DFT results

At the DFT-PBEsol level, Au2 Pd1 Sn1 (space group P3m1, No. 156) (at p = 8 GPa) (remark: doubtful) shows a Fermi velocity averaged over the Fermi surface of 7.409 10⁵ m/s.